Simulation summary

As measured, CoFe2O4 (Fd-3m) has a saturation moment per atom of 0.524 μB (spinel). DFT-r2SCAN predicts that cobalt ferrite (CoFe2O4) (Fd-3m, cubic) has a magnetic moment of 1.36 μ_B/atom. r2SCAN+rVV10 predicts that a neutral arsenic vacancy defect (next to 1 Ga and 3 In) in In2GaAs3 (Cm, monoclinic) (cell size N_atoms = 30) has a theoretical largest spacing between adjacent energy levels near the Fermi level of 0.568 eV and a theoretical energy separation between the highest filled and lowest empty states of 0.000 eV. DFT-PBE predicts that the (001) surface of WMo (Imma) (9.0 Å film) has a work function Φ of 4.71 eV. DFT-PBEsol predicts that the (100) surface of K2HgO2 (I4/mmm, tetragonal) (3.9 Å thick layer) has an E_vac − E_CBM of 0.89 eV. r2SCAN+SOC predicts that Hf3CN2 (Immm, orthorhombic) (remark: doubtful: it includes the strain energy of another functional's geometry) has an E_form of -1.70 eV per atom. DFT-PBEsol gives the (100) surface of aluminium thiophosphate (AlPS4) (I-4, tetragonal) (8.3 Å thick layer) a surface energy γ of 0.37 J/m². DFT-PBEsol gives the (11-20) surface of YZnPO (R-3m) (3.8 Å film) an E_vac − E_CBM of 2.96 eV. DFT-r2SCAN predicts that chlorine replacing sulfur (site 2 of 4) in Zn3S2Se (R3m, rhombohedral) (25% Cl doping) has a unit cell dimension a of 3.882 angstrom, a c-axis length of 60.02 angstrom, an average distance from the dopant site to its 4 nearest neighbors of 2.658 angstrom and a relative change in volume per atom of 5.738 %. Experiment gives HfN (Fm-3m) a shear modulus of 202 GPa (cubic), a Young's modulus of 411 GPa (rock salt), a C11 of 679 GPa (rock salt), a C12 of 119 GPa (rock salt) and a C44 of 150 GPa (rock salt). DFT-PBEsol gives rock-salt HfN (Fm-3m) a near-Fermi-level density of states (DOS, window half-width ≈ 0.4 eV) of 0.294 states/eV per atom, a G_H of 173.6 GPa, a VRH-averaged elastic modulus E of 435.1 GPa, a c11 of 667.0 GPa, a c12 of 107.1 GPa and a c44 of 124.8 GPa. SevenNet-0+D3(BJ) (machine-learned potential) predicts that a neutral antimony-on-bismuth antisite (site 4 of 4) in Bi2SbTe3 (P3m1, trigonal) (36-atom host supercell, chemical potentials taken from the elemental phases) has a ΔE_f of 0.07 eV. PET-OMAD-S (machine-learned potential) predicts that the (11-20) surface of Sn2SeTe (R-3m, rhombohedral) (6.5 Å thick layer) has a surface energy γ of 0.54 J/m². DFT-r2SCAN gives Y substituting for Lu in fluorite-type LuH2 (Fm-3m) (1 in 8) a unit cell dimension a of 5.019 angstrom, an average distance from the dopant site to its 8 nearest neighbors of 2.221 angstrom and a relative change in volume per atom of 1.608 %. DFT-PBEsol predicts that a thin (11-20)-oriented layer of calcium subnitride (Ca2N) (≈9 Å thick, Ca → Mg substitution at the outermost Ca sites) has a work function Φ of 3.26 eV. DFT-r2SCAN predicts that the (001) surface of FeTi2S2Se2 (C2/m, monoclinic) (10.5 Å thick layer) (remark: doubtful) has a surface energy γ of 1.33 J/m². HSE06@PBE predicts that CsGaS2-mC16 (C2/c) has a theoretical largest spacing between adjacent energy levels near the Fermi level of 4.116 eV and a theoretical energy separation between the highest filled and lowest empty states of 4.116 eV. HSE06@PBE gives a 2D slab of Bi2InSbS2Te4 (Pm, monoclinic) (number of layers: 1) (remark: doubtful) a valence band maximum below the vacuum level of 5.41 eV.